Within r2SCAN ΔSCF, the In–Mg complex (In_Hf–Mg_Hf) in monoclinic HfO₂ (charge -1, atom: O with 1 O at 1.50 Å, 1 Mg at 2.06 Å and 1 Hf at 2.21 Å, 2.1 Å from the defect) (remark: such values missed their lab check) is found to have a core-level O 1s binding-energy shift (relative to the same site in the perfect crystal) of 1.93 eV, a core-level O 1s binding-energy shift (relative to the mean over O's sites in the perfect crystal) of 1.69 eV, an initial-state part of the O 1s shift (relative to the same site in the perfect crystal) of 1.79 eV and a final-state (screening) part of the O 1s shift (relative to the same site in the perfect crystal) of 0.14 eV. An O atom (neighbours Ga at 1.88 Å (which has 5 O), Ga at 1.88 Å (5 O), Ga at 1.97 Å (5 O)) in amorphous indium-gallium oxide (1:5 In:Ga) (pristine structure from quench run 4) was studied in r2SCAN ΔSCF (remark: not checked against measurements; a learned potential made the glass), where its core-level O 1s binding-energy shift (relative to its element's mean in the defect-free film) equals -0.22 eV. Within r2SCAN ΔSCF on r2SCAN+rVV10 geometries, an O atom (bonded to O, and to 2 Cu of the surface; one of 2 alike) of intact adsorbed O2 on adsorbate-free Cu(100) (adsorbed at a surface density of 0.99 × 10¹⁴ per cm²) (remark: not checked against measurements) is found to have a core-level O 1s binding-energy shift (relative to O bonded to 2 H in gaseous H2O, after adding the adsorbate-free surface's work function) of -4.88 eV, an initial-state part of the O 1s shift (relative to O bonded to 2 H in gaseous H2O, after adding the adsorbate-free surface's work function) of 1.23 eV and a final-state (screening) part of the O 1s shift (relative to O bonded to 2 H in gaseous H2O, after adding the adsorbate-free surface's work function) of -6.11 eV. Within r2SCAN ΔSCF on HSE06 geometries, an O atom (bonded to 1 H at 0.98 Å, 1 Zn at 1.96 Å and 1 Ga at 1.99 Å; bonded to the added H; 1.7 Å into the amorphous InGaZnO4 from the interface) at Cu on Ga's site with added H (charge 0; spin moment 1 μB; 1.5 Å into the amorphous InGaZnO4 from the interface) in a stack of Al₂O₃ on InGaZnO₄ (both amorphous) (remark: atoms' shifts narrowly missed their lab check; one small model of the interface; the mean of any spin-split line; includes a wider rearrangement of the stack) is found to have a core-level O 1s binding-energy shift (relative to the same atom without the defect) of 2.18 eV. An O atom (bonded to 1 H at 0.99 Å, 1 Zn at 2.17 Å, 1 In at 2.18 Å and 1 Hf at 2.28 Å; bonded to the added H; 0.5 Å into the amorphous In3GaZn2O8 from the interface) at an O vacancy with added 2 H (charge +2; 0.4 Å into the amorphous In3GaZn2O8 from the interface) in a stack of amorphous HfO2 on amorphous In3GaZn2O8 was studied in HSE06 ΔSCF (remark: atoms' shifts narrowly missed their lab check; one small model of the interface), where its core-level O 1s binding-energy shift (relative to the mean line inside the amorphous In3GaZn2O8 without the defect) equals 2.09 eV. Within PBEsol ΔSCF on HSE06 geometries, an O atom (bonded to 1 Si at 1.57 Å and 1 Hf at 2.00 Å with an angle of 152°; 3.1 Å from the defect's centre; 1.5 Å into the amorphous SiO2 from the interface) at an O vacancy with added 2 H (charge -2; 1.2 Å into the monoclinic HfO2 from the interface) in a stack of monoclinic-phase (001) HfO₂ on top of a-SiO₂ (remark: atoms' shifts narrowly missed their lab check; one small model of the interface; includes this model's interface dipole) is found to have a core-level O 1s binding-energy shift (relative to the mean line inside the monoclinic HfO2 without the defect) of -0.63 eV, an initial-state part of the O 1s shift (relative to the mean line inside the monoclinic HfO2 without the defect) of -1.40 eV and a final-state (screening) part of the O 1s shift (relative to the mean line inside the monoclinic HfO2 without the defect) of 0.77 eV. Within r2SCAN ΔSCF, an O atom (neighbours Zn at 1.92 Å (which has 4 O), Zn at 2.13 Å (5 O), In at 2.19 Å (6 O), In at 2.24 Å (5 O)) in amorphous indium-zinc oxide (1:2 In:Zn) (pristine structure from quench run 4) (remark: not checked against measurements; a learned potential made the glass) is found to have a core-level O 1s binding-energy shift (relative to its element's mean in the defect-free film) of 0.05 eV. Within r2SCAN ΔSCF on HSE06 geometries, an O atom (bonded to 3 Zn at 2.00 to 2.07 Å and 1 In at 2.17 Å; 6.0 Å from the defect's centre; 6.9 Å into the amorphous InGaZn4O7 from the interface) at N on O's site with added H (charge +3; spin moment 1 μB; 5.8 Å into the amorphous InGaZn4O7 from the interface) in a stack of amorphous Al2O3 on amorphous InGaZn4O7 (remark: atoms' shifts narrowly missed their lab check; one small model of the interface; the mean of any spin-split line; includes a wider rearrangement of the stack; atoms move off their sites) is found to have a core-level O 1s binding-energy shift (relative to the mean line inside the amorphous InGaZn4O7 without the defect) of -0.01 eV. An O atom (neighbours Ga at 1.87 Å (which has 5 O), Ga at 1.88 Å (5 O), In at 2.07 Å (6 O); 3.24 Å from the defect) at an O vacancy holding one H (charge +1; as H on metal; the missing O was bonded to 2 In and 1 Ga; nearest metals Ga at 1.9 Å, In at 2.7 Å, Ga at 3.0 Å, Ga at 3.2 Å and In at 3.2 Å) in amorphous indium-gallium oxide (1:2 In:Ga) was studied in HSE06 ΔSCF on r2SCAN geometries (remark: not checked against measurements; a learned potential made the glass; without the cell's charged background, about 0.2 eV higher per unit of positive charge), where its core-level O 1s binding-energy shift (relative to its element's mean in the defect-free film) equals -1.02 eV. An O atom (neighbours Zn at 1.94 Å (which has 4 O), Zn at 1.95 Å (4 O), In at 2.11 Å (5 O); 3.9 Å from the defect) at an O vacancy (charge 0; the missing O was bonded to 1 In and 3 Zn; nearest metals Zn at 1.6 Å, Zn at 2.1 Å, Zn at 2.3 Å, In at 2.6 Å and Zn at 3.3 Å) in amorphous indium-zinc oxide (1:5 In:Zn) was studied in r2SCAN ΔSCF (remark: not checked against measurements; a learned potential made the glass), where its core-level O 1s binding-energy shift (relative to its element's mean in the defect-free film) equals -0.66 eV. An added O atom (bonded to 1 Zn at 2.00 Å, 1 Hf at 2.07 Å and 1 In at 2.13 Å; 1.1 Å into the amorphous InGaZnO4 from the interface) at interstitial O (charge -2; 1.1 Å into the amorphous InGaZnO4 from the interface) in a stack of amorphous HfO2 on amorphous InGaZnO4 was studied in r2SCAN ΔSCF on HSE06 geometries (remark: atoms' shifts narrowly missed their lab check; one small model of the interface; includes a wider rearrangement of the stack; atoms move off their sites), where its core-level O 1s binding-energy shift (relative to the mean line inside the amorphous InGaZnO4 without the defect) equals -1.53 eV. Within LAK ΔSCF on r2SCAN geometries, an O atom (neighbours Ga at 1.90 Å (which has 4 O), Ga at 2.02 Å (5 O), Zn at 2.06 Å (4 O), Zn at 2.12 Å (4 O); 3.36 Å from the defect) at an O vacancy (charge +2; the missing O was bonded to 1 Ga and 2 Zn; nearest metals Zn at 1.8 Å, Zn at 1.8 Å, Ga at 2.9 Å, Zn at 3.1 Å and Zn at 3.5 Å) in amorphous Ga-Zn oxide (Ga:Zn = 1:5) (remark: not checked against measurements; a learned potential made the glass; without the cell's charged background, about 0.2 eV higher per unit of positive charge) is found to have a core-level O 1s binding-energy shift (relative to its element's mean in the defect-free film) of 0.55 eV. Ga on Mg's site next to Ga on Mg's site in MgO in Fm-3m (charge 0, atom: O with 4 Mg at 1.96 to 2.23 Å and 2 Ga at 2.00 to 2.39 Å, 2.0 Å from the defect) was studied in HSE06 ΔSCF on r2SCAN geometries (remark: such values missed their lab check), where its core-level O 1s binding-energy shift (relative to the perfect crystal) equals -0.47 eV. Within r2SCAN ΔSCF, an O atom (neighbours Zn at 1.94 Å (which has 4 O), Zn at 1.98 Å (4 O), In at 2.14 Å (5 O), In at 2.49 Å (6 O); 2.4 Å from the defect) at interstitial H (charge -1; as H on metal; nearest metals Zn at 1.7 Å, In at 1.9 Å, Zn at 2.2 Å, In at 2.5 Å and Zn at 2.9 Å) in amorphous indium-zinc oxide (1:3 In:Zn) (remark: not checked against measurements; a learned potential made the glass; usually not the lowest form at this charge; without the cell's charged background, about 0.2 eV higher per unit of positive charge) is found to have a core-level O 1s binding-energy shift (relative to its element's mean in the defect-free film) of -0.50 eV. Within PBEsol ΔSCF on r2SCAN+rVV10 geometries, an O atom (in CH4InO; bonded to H and In; accepting an H bond from O) of the adsorbed product of the step O-InMe2* + H2O → O-InMe(OH)* + CH4 (earlier: InMe3 binds at O-H and loses Me as CH4) on hydroxylated bixbyite In2O3(111), with 3.4 bridging OH per nm² (coverage 0.56 per nm²) (remark: not checked against measurements; the product may have lower forms) is found to have a core-level O 1s binding-energy shift (relative to O bonded to 2 H in gaseous H2O) of -4.01 eV. An O atom (bonded to 2 Si at 1.62 Å with an angle of 148°; 2.4 Å from the defect's centre; 5.5 Å into the amorphous SiO2 from the other interface) at an O vacancy (charge 0; 4.5 Å into the amorphous SiO2 from the interface) in a stack of SiO₂ on (001)-oriented Si₀.₇₅Ge₀.₂₅ strained to match the silicon lattice was studied in HSE06 ΔSCF (remark: atoms' shifts narrowly missed their lab check; one small model of the interface; the alloy is an ordered stand-in), where its core-level O 1s binding-energy shift (relative to the mean line inside the amorphous SiO2 without the defect) equals -0.21 eV. Within LAK ΔSCF on r2SCAN geometries, an O atom (neighbours Ga at 1.85 Å (which has 4 O), In at 2.24 Å (5 O), In at 2.34 Å (5 O), In at 2.54 Å (6 O); 2.3 Å from the defect) at an O vacancy holding one H (charge +1; as H on metal; the missing O was bonded to 2 In and 2 Ga; nearest metals Ga at 1.8 Å, In at 2.2 Å, Ga at 2.3 Å, In at 2.4 Å and Ga at 3.4 Å) in amorphous indium-gallium oxide (2:1 In:Ga) (remark: not checked against measurements; a learned potential made the glass; the structure isn't a minimum in HSE06; without the cell's charged background, about 0.2 eV higher per unit of positive charge) is found to have a core-level O 1s binding-energy shift (relative to its element's mean in the defect-free film) of 0.24 eV. Within HSE06 ΔSCF, an O atom (bonded to 3 Zr at 2.08 to 2.18 Å; 2.6 Å from the defect's centre; 4.5 Å into the amorphous ZrO2 from the other interface) at an O vacancy (charge 0; 5.5 Å into the amorphous ZrO2 from the interface) in a stack of ZrO₂ on Al₂O₃ (both amorphous) (remark: atoms' shifts narrowly missed their lab check; one small model of the interface) is found to have a core-level O 1s binding-energy shift (relative to the mean line inside the amorphous ZrO2 without the defect) of -0.17 eV. Within PBEsol ΔSCF on HSE06 geometries, an O atom (bonded to 3 Hf at 2.02 to 2.28 Å; 5.2 Å from the defect's centre; 3.2 Å into the amorphous HfO2 from the SiO2/HfO2 interface nearest the channel's lower face) at interstitial H (charge +1; 5.2 Å into the amorphous HfO2 from the SiO2/HfO2 interface nearest the channel's lower face) in a stack of Si(110)/SiO₂/HfO₂ stack (remark: atoms' shifts narrowly missed their lab check; one small model of the interface; includes a wider rearrangement of the stack; a final state kept from drawing electrons into an empty level; includes this model's interface dipole) is found to have a core-level O 1s binding-energy shift (relative to the mean line inside the amorphous SiO2 on the channel's upper face without the defect) of -1.24 eV, an initial-state part of the O 1s shift (relative to the mean line inside the amorphous SiO2 on the channel's upper face without the defect) of -0.04 eV and a final-state (screening) part of the O 1s shift (relative to the mean line inside the amorphous SiO2 on the channel's upper face without the defect) of -1.20 eV. Within r2SCAN ΔSCF on HSE06 geometries, an O atom (bonded to 2 Si at 1.61 to 1.62 Å with an angle of 155°; 4.2 Å from the defect's centre; 0.3 Å into the amorphous SiO2 from the interface) at a Si vacancy with added 4 H (charge 0; 3.4 Å into the Si from the interface) in a stack of (001)Si/SiO₂ structure (model no. 3) (remark: atoms' shifts narrowly missed their lab check; one small model of the interface) is found to have a core-level O 1s binding-energy shift (relative to the same atom without the defect) of 0.03 eV. Within PBEsol ΔSCF on r2SCAN+rVV10 geometries, an O atom (in C2H3O2; bonded to C, and to Ti of the surface) of the adsorbed product of the step OH* + AcOH → OAc* + H2O on hydroxylated anatase TiO2(001), with 4.7 terminal OH per nm² (coverage 0.78 per nm²) (remark: not checked against measurements; the real surface's full reconstruction is left out; the product may have lower forms) is found to have a core-level O 1s binding-energy shift (relative to O bonded to C in gaseous AcOH) of -0.85 eV. Within HSE06 ΔSCF on r2SCAN geometries, an O atom (neighbours Ga at 1.84 Å (which has 4 O), Zn at 1.89 Å (4 O), In at 2.12 Å (5 O); 2.64 Å from the defect) at interstitial H (charge -1; as H on metal; nearest metals Zn at 1.7 Å, In at 2.0 Å, In at 2.8 Å, Zn at 3.1 Å and Ga at 3.4 Å) in amorphous indium gallium zinc oxide with an atomic ratio of In:Ga:Zn = 1:1:2 (remark: not checked against measurements; a learned potential made the glass; usually not the lowest form at this charge; without the cell's charged background, about 0.2 eV higher per unit of positive charge) is found to have a core-level O 1s binding-energy shift (relative to its element's mean in the defect-free film) of -0.42 eV. An O atom (neighbours Ga at 1.83 Å (which has 4 O), Ga at 1.85 Å (4 O), In at 2.27 Å (6 O); H at 2.21 Å; 2.22 Å from the defect) at interstitial H (charge -1; as H on metal; nearest metals Ga at 1.5 Å, Ga at 2.5 Å, Ga at 2.7 Å, In at 2.9 Å and In at 3.2 Å) in amorphous indium gallium zinc oxide with an atomic ratio of In:Ga:Zn = 2:3:1 was studied in r2SCAN ΔSCF (remark: not checked against measurements; a learned potential made the glass; usually not the lowest form at this charge; without the cell's charged background, about 0.2 eV higher per unit of positive charge), where its core-level O 1s binding-energy shift (relative to its element's mean in the defect-free film) equals -0.09 eV. Within r2SCAN ΔSCF, Os on Zr's site in monoclinic ZrO2 in P21/c (charge -2, atom: O with 3 Zr at 2.13 to 2.29 Å and 1 Os at 2.32 Å, 2.3 Å from the defect) (remark: such values missed their lab check) is found to have a core-level O 1s binding-energy shift (relative to the same site in the perfect crystal) of -0.75 eV, a core-level O 1s binding-energy shift (relative to the mean over O's sites in the perfect crystal) of -0.53 eV, an initial-state part of the O 1s shift (relative to the same site in the perfect crystal) of -0.51 eV and a final-state (screening) part of the O 1s shift (relative to the same site in the perfect crystal) of -0.24 eV. An O atom (bonded to 1 Si at 1.61 Å and 1 Al at 1.75 Å with an angle of 118°; 2.4 Å from the defect's centre; 0.4 Å into the amorphous SiO2 from the interface) at an O vacancy with added H (charge -1; 1.4 Å into the amorphous Al2O3 from the interface) in a stack of amorphous Al2O3 on amorphous SiO2 was studied in PBEsol ΔSCF on HSE06 geometries (remark: atoms' shifts narrowly missed their lab check; one small model of the interface; includes a wider rearrangement of the stack; includes this model's interface dipole), where its core-level O 1s binding-energy shift (relative to the mean line inside the amorphous Al2O3 without the defect) equals -0.21 eV, its initial-state part of the O 1s shift (relative to the mean line inside the amorphous Al2O3 without the defect) equals -0.34 eV and its final-state (screening) part of the O 1s shift (relative to the mean line inside the amorphous Al2O3 without the defect) equals 0.13 eV. An O atom (bonded to 1 B at 1.35 Å, 1 Zr at 1.97 Å and 1 Ti at 2.13 Å; bonded to the added B; 1.7 Å into the monoclinic ZrO2(010) from the electrode's outer plane) at interstitial B (1.2 Å outside the electrode's outer plane) in a stack of TiN(001)/monoclinic ZrO₂(010)/TiN(001) capacitor with excess oxygen (5.5 atoms/nm²) was studied in r2SCAN ΔSCF (remark: atoms' shifts narrowly missed their lab check; one small model of the interface; includes a wider rearrangement of the stack), where its core-level O 1s binding-energy shift (relative to the same atom without the defect) equals 1.80 eV. An O atom (neighbours Ga at 1.89 Å (which has 3 O), In at 2.14 Å (5 O), In at 2.29 Å (5 O), In at 2.29 Å (6 O); 2.27 Å from the defect) at an O vacancy (charge 0; the missing O was bonded to 2 In and 1 Ga; nearest metals Ga at 1.5 Å, In at 1.6 Å, In at 2.3 Å, In at 3.2 Å and In at 3.5 Å) in amorphous indium gallium zinc oxide with an atomic ratio of In:Ga:Zn = 10:1:1 was studied in LAK ΔSCF on r2SCAN geometries (remark: not checked against measurements; a learned potential made the glass), where its core-level O 1s binding-energy shift (relative to its element's mean in the defect-free film) equals 0.63 eV. An O atom (bonded to 1 H at 0.98 Å and 1 Si at 1.66 Å with an angle of 115°; bonded to the added H; 0.4 Å into the amorphous InGaZnO4 from the interface) at an O vacancy with added 2 H (charge +4; 0.2 Å into the amorphous SiO2 from the interface) in a stack of bilayer model 2 of a-SiO₂ on top of a-InGaZnO₄ was studied in r2SCAN ΔSCF on HSE06 geometries (remark: atoms' shifts narrowly missed their lab check; one small model of the interface; atoms move off their sites; the passivant doesn't stay bonded at the defect), where its core-level O 1s binding-energy shift (relative to the mean line inside the amorphous InGaZnO4 without the defect) equals 4.03 eV. An O atom (bonded to 2 Si at 1.61 to 1.64 Å with an angle of 158°; 2.2 Å from the defect's centre; at the Si0.75Ge0.25/SiO2 interface at the channel's lower face) at a Si dangling bond (backed by two Ge and one O) with added S (charge -1; 0.9 Å into the amorphous SiO2 from the Si0.75Ge0.25/SiO2 interface at the channel's lower face) in a stack of HfO2/SiO2 on Si0.75Ge0.25(001) strained to Si was studied in r2SCAN ΔSCF on HSE06 geometries (remark: atoms' shifts narrowly missed their lab check; one small model of the interface; the alloy is an ordered stand-in), where its core-level O 1s binding-energy shift (relative to the same atom without the defect) equals -0.56 eV. Within r2SCAN ΔSCF on r2SCAN+rVV10 geometries, an O atom (bonded to C; one of 2 alike) of intact adsorbed CoCp(CO)2 on surface of dried amorphous SiO₂, with exposed Si atoms under strain and 1.4 free OH per square nanometre (adsorbed at a surface density of 0.69 × 10¹⁴ per cm²) (remark: not checked against measurements; one small patch, and a learned potential made the glass; the surface is metastable, as it has a lower form; at best metastable, as a reacted form is lower) is found to have a core-level O 1s binding-energy shift (relative to O bonded to C in gaseous CoCp(CO)2) of 1.09 eV, an initial-state part of the O 1s shift (relative to O bonded to C in gaseous CoCp(CO)2) of 1.76 eV and a final-state (screening) part of the O 1s shift (relative to O bonded to C in gaseous CoCp(CO)2) of -0.67 eV. Within HSE06 ΔSCF on r2SCAN+rVV10 geometries, an O atom (in C13H17HfO; bonded to C and Hf) of reacted Hf(MeCp)2Me(OMe) (split into C13H17HfO (on O) and CH3 (on Cu)) on bare Cu2O(111) (coverage 0.81 per nm²) (remark: not checked against measurements; another termination may be more stable; the surface is metastable, as it has a lower form; includes a rearrangement of the slab; other products may be lower; less sure, as electrons probably drifted into a level that the hole pulls down) is found to have a core-level O 1s binding-energy shift (relative to O bonded to C and Hf in gaseous Hf(MeCp)2Me(OMe)) of -0.01 eV. An O atom (bonded to 3 Al at 1.77 to 1.81 Å; 2.0 Å from the defect's centre; 3.0 Å into the amorphous Al2O3 from the interface) at an O vacancy (charge +2; 4.2 Å into the amorphous Al2O3 from the interface) in a stack of amorphous HfO2 on amorphous Al2O3 was studied in HSE06 ΔSCF (remark: atoms' shifts narrowly missed their lab check; one small model of the interface; includes a wider rearrangement of the stack), where its core-level O 1s binding-energy shift (relative to the same atom without the defect) equals 1.45 eV.